RPBE//rev-vdW-DF2 gives the WSi₂(112) surface reaction SiH₂I₂* → SiH₂I* + I* (tetragonal structure, Si-terminated slab, 5.6 at./nm² of preadsorbed I) (slab area 1.24 × 10⁻¹⁴ cm² per cell) (remark: the surface itself rearranges; the layer rearranges into a higher form than its reference, and a lower one may exist; an adsorbed state may be short-lived; the layer has a lower arrangement that the search missed; may include a further rebuilding of the surface) a reverse Ea relative to isolated adsorbed products of 0.84 eV.
rev-vdW-DF2 predicts that 2L MoSSe (SeMoS–SMoSe, AbA BcB stacking) (under +2% biaxial strain, stacking listed bottom to top, anions in uppercase) (remark: not checked against measurements) has a calculated bandgap energy of 0.56 eV.
rev-vdW-DF2//r2SCAN+rVV10 predicts that the etch step (*C)3Si(OH) + H2O(g) → (*C)2Si(OH)2 + *CH (H2O breaking the Si-C back bond) on 4H-SiC(0001) slab whose top-layer Si atoms are each capped with a single H (simulation box with 0.98 nm² in-plane area) (remark: r2SCAN+rVV10 missed its lab check on barriers; on the hexagonally stacked one of this polytype's two terraces) has an activation energy from the adsorbed state of 3.05 eV, an energy of the transition state with respect to the infinitely separated reactants of 2.69 eV and a reverse activation energy of 1.28 eV.
r2SCAN+rVV10 predicts that Ni3 supported on trimethylsilylated α-cristobalite SiO₂(101) with OSiMe3 and OH surface densities of 2.4 and 2.4 nm⁻², respectively (before reaction with the surface) (remark: this method missed its lab check; an atom lies within the surface; may include a change of the surface itself; rests on an intact structure that is metastable against reacting with the surface) has an energy of the non-flat (heaped or upright) geometry referenced to the flat-lying geometry of 0.25 eV.
hybrid DFT (HSE06) gives Er on Pb's site in Pb2ZrTiO6 (space group R3m) (on the 3a site with 9 O neighbours at a mean 2.77 Å) a closest erbium–oxygen distance, charge state +1 of 2.22 Å, an Er off-site displacement, q = +1 of 0.41 Å, a closest erbium–oxygen distance, charge state 0 of 2.26 Å and an Er off-site displacement, q = 0 of 0.52 Å.
LAK on r2SCAN geometries predicts that a Ga atom (bonded to 4 O; 2.72 Å from the defect) at an O vacancy (charge +2; the missing O was bonded to 2 Ga; nearest metals Ga at 2.7 Å, Ga at 2.7 Å, Ga at 2.9 Å, Ga at 2.9 Å and Ga at 3.4 Å) in non-crystalline In-Ga oxide of metal composition In:Ga = 1:5 (remark: such values missed their lab check; a learned potential made the glass; includes a lasting rearrangement of the glass) has a nuclear quadrupole coupling constant C_Q of ⁷¹Ga of 27.2 MHz.
DFT (r2SCAN) gives HfO₂ (polar orthorhombic Pca2₁) doped with La on 6.25% of the cation sublattice and charge-balanced by vacancies on 1.56% of O sites (+1% biaxially strained (111) film, disorder represented by a single Hf₃₀La₂O₆₃ SQS, concerted polarization flip along the tetragonal pathway) (remark: not checked against measurements) a ferroelectric switching barrier of 77.1 meV per formula unit, a relative energy of the reversed state (initial state = 0, dopants not redistributed) of 41.9 meV per formula unit and a spontaneous polarisation along c, taken as half the switched charge of 43.6 μC/cm².
r2SCAN molecular dynamics predicts that the recoil ejection of HfF from the surface of m-HfO₂(1̄11) (bare, then O exchanged for 2 F, 1.5/nm²) (collective outward surface-normal recoil of 25.41 eV on HfF with its co-shared ligands, 6 Hf-O and 1 F-Hf substrate bonds, Hf 1.93 Å below the highest atom, 1.31 nm² cell, 0 K, one trajectory, ejecta = kicked atoms and ligands that came along, less those that separated) has a greatest force pulling the departing fragment back of 6.15 eV/Å and a rise of the departing fragment at the greatest force of 4.10 Å.
DFT (r2SCAN) gives Fd-3m Si_(1−x)Mg_x with x = 0.781% (3.9×10²⁰ substitutional Mg atoms per cm³) (periodic doping, neutral charge state, lattice vectors held at pristine r2SCAN values, -43m symmetry at the dopant) (remark: not checked against measurements) an average bond length around Mg of 2.551 Å, a displacement of the Mg atom from its ideal lattice site of 0.00 Å, a net magnetisation per impurity atom of 1.8 Bohr magnetons and an average nearest-neighbor distance of the replaced atom in the undoped crystal of 2.357 Å.
HSE06 on r2SCAN geometries gives an In atom (bonded to 6 O; 3.34 Å from the defect) at an O vacancy with one H 2.3 Å away (charge -1; as H on metal; the missing O was bonded to 3 In and 1 Ga; the metals nearest to the vacant site are Ga at 1.8 Å, In at 2.1 Å, In at 2.3 Å, In at 2.7 Å and Zn at 3.0 Å) in a-InGaZnO (In:Ga:Zn = 3:1:2) (remark: such values missed their lab check, which had only other elements; a learned potential made the glass; the structure isn't a minimum in HSE06; it may ionize in a larger cell; metals trap two of the electrons, and in HSE06 such forms are almost never as stable as charge +1) a ¹¹⁵In NMR quadrupolar coupling parameter C_Q of -326 MHz.
DD-r2SCAN predicts that a native O interstitial (Oᵢ) in magnesium monoxide (overall spin moment 1 μB when the defect charge is -1, 0 μB when it is -2) (remark: one charge is never the lowest (negative U); one vibration describes it poorly; such barriers missed their lab check, and real ones can be far lower) has an electron capture barrier Eb (classical, CCD, initial charge state q = -1) of 0.00 eV, a Marcus electron-capture barrier, q = -1 of 0.00 eV and a hole capture barrier from Marcus theory (initial charge state -2) of 0.87 eV.
PBEsol on HSE06 geometries predicts that Y on a lattice site (Y_C) in carbon (space group #227) (charge 0, spin 1/2, about Cs symmetry, nucleus: C with 4 C at 1.51 to 1.56 Å, 2.19 Å from the atom with the most spin, mean of 2 alike) has a ¹³C isotropic hyperfine parameter a_iso of 25.9 MHz, a b(¹³C) (where A∥ = a + 2b) of 2.74 MHz and a ∫(ρ↑ − ρ↓) dV over the atom's Voronoi cell of 0.024 electrons.
HSE06 on r2SCAN geometries gives a Zn atom (bonded to 4 O; 3.36 Å from the defect) at an O vacancy with one H 2.0 Å away (charge -1; as H on metal; the missing O was bonded to 1 In, 1 Ga and 1 Zn; the metals nearest to the vacant site are Zn at 1.6 Å, Ga at 1.7 Å, In at 2.3 Å, Zn at 3.4 Å and In at 3.4 Å) in a-InGaZnO (In:Ga:Zn = 5:1:6) (remark: such values missed their lab check; a learned potential made the glass; it may ionize in a larger cell; metals trap two of the electrons, and in HSE06 such forms are almost never as stable as charge +1) a ⁶⁷Zn NQCC (C_Q) of 41.4 MHz.
HISS gives an O vacancy with added 2 F near the interface of SiO2 on the polar faces of Al0.25Ga0.75N (1.0 Å into the amorphous SiO2 from interface 1, the metal face, (0001), of Al0.25Ga0.75N against SiO2) (remark: one site in one model; not checked against measurements) a total binding energy with respect to 2 isolated F atoms (positive = stable), with the charge state held at +1 of 9.17 eV, a total binding energy with respect to 2 isolated F atoms (positive = stable), with the charge state held at 0 of 11.85 eV and a binding energy w.r.t. 2 gas-phase F atoms (positive when bound), Fermi level at the conduction band edge of Al₀.₂₅Ga₀.₇₅N of 11.59 eV.
G0W0@ωB97X-D3(BJ)//ωB97X-D3(BJ) predicts that gaseous SiH(OMe)2 (name: hydridodimethoxosilicon) (remark: not checked against measurements) has an ionization energy of occupied level 7, counted from the highest, degenerate levels grouped of 12.5 eV, an ionization energy of occupied level 8, counted from the highest, degenerate levels grouped of 13.6 eV, an ionization energy of occupied level 9, counted from the highest, degenerate levels grouped of 14.1 eV, an ionization energy of occupied level 10, counted from the highest, degenerate levels grouped of 15.4 eV, an ionization energy of occupied level 11, counted from the highest, degenerate levels grouped of 15.8 eV and an ionization energy of occupied level 12, counted from the highest, degenerate levels grouped of 16.1 eV.
CCSD(T)//ωB97X-D3(BJ) predicts that gas-phase electron-impact dissociative ionization of SbCl₃·py to SbCl₂·py⁺ + a neutral Cl atom, with 2 electrons outgoing (py: pyridine) (remark: not checked against measurements) has a minimum energy thermochemically required for the reaction at 0 K of 9.38 eV.
LDA + Kubo-Greenwood on PBEsol geometries predicts that randomly placed Ge atoms on W sites in W (space group Im-3m) (6.0 per 100 lattice sites, atoms at rest, averaged over directions) (remark: spin-orbit coupling, which is left out, would probably raise it) has a residual resistivity ρ0 of 61.8 micro-ohm cm and a concentration-normalised residual resistivity of the defects of 10 μΩ cm per % of sites.
r2SCAN + Kubo-Greenwood on PBEsol geometries predicts that a random distribution of Ru on the Cu sublattice of copper dialuminide (space group #140) (concentration 9% on the copper sublattice, 2.9 per 100 sites overall, frozen ions, orientationally averaged) has a residual resistivity ρ0 of 19.8 micro-ohm cm and a concentration-normalised residual resistivity of the defects of 6.9 μΩ cm per % of sites.
RPBE on r2SCAN geometries predicts that vacancy-mediated Nb diffusion in AlSc (space group #221) (Al-substitutional, in a pair with V_Al, rich limits at Δμi = 0 or zero vacancy formation energy, whichever is reached first, without other compounds) (remark: the same calculation in r2SCAN missed its lab check; the whole cell distorts, so it may depend on the cell's size; an upper bound; diffusion in real samples may be far faster) has an Ea for diffusion, equilibrium cv, Sc-rich of 3.08 eV and an Ea for diffusion, equilibrium cv, Al-rich of 3.95 eV.
binary-encounter-Bethe (BEB) theory on G0W0 levels//ωB97X-D3(BJ) gives gaseous IrO2H2 (name: dihydridodioxoiridium) (remark: not checked against measurements) a maximum total electron-impact ionization cross section of 9.18 Å² and an electron energy at the ionization cross section maximum of 88 eV.
PBE0-D3(BJ)/SMD//B3LYP-D4 gives scission of the Ge–O linkage in Ge(GeH₃)₂(OH)–OGeH₃ (cluster representing the native oxide on Ge) by HF in water (3 extra explicit H2O, [etchant] = 1 M, associative pathway) (remark: this method missed its lab check; the change with temperature is unreliable) a log10 of the Eyring rate constant per bond (s⁻¹) at 80 °C and 1 M etchant of 3.5.
HSE06-D3(BJ)//r2SCAN+rVV10 gives the reaction CH3* → CH2* + H* (decomposition of an adsorbed fragment; the group's H moves to a surface N atom that is three or more bonds from its site, and its C atom bonds to a surface In atom that is two bonds from its site) at two bonded surface atoms (In-CH3 and N-H) on otherwise adsorbate-free InN(101̄0) surface (slab model with a 1.61 nm² lateral cell) (remark: not checked against measurements) a ΔrE of 0.23 eV and a reaction energy to the product, at the best site found of -0.66 eV.
r2SCAN on HSE06 geometries predicts that a defect pair of F incorporated on the O sublattice and C incorporated on the O sublattice (F_O–C_O) in bixbyite diindium trioxide (space group #206) (charge 0, spin 1/2, about C1 symmetry, nucleus: O with 4 In at 2.14 to 2.33 Å, 2.79 Å from the atom with the most spin) (remark: this charge is never the stable one) has a ¹⁷O NQCC of 2.44 MHz and a ∫(ρ↑ − ρ↓) dV over the atom's Voronoi cell of 0.099 electrons.
LAK ΔSCF on r2SCAN geometries gives a random atom in amorphous In-Ga-Zn oxide (In:Ga:Zn = 1:4:1) (defect-free) (remark: not checked against measurements; a learned potential made the glass) an average Zn 2p chemical shift for zinc bonded to 4 O (9 sites, relative to the mean zinc binding energy in the defect-free film) of 0.01 eV and an average Zn 2p chemical shift for zinc bonded to 5 O (7 sites, relative to the mean zinc binding energy in the defect-free film) of -0.10 eV.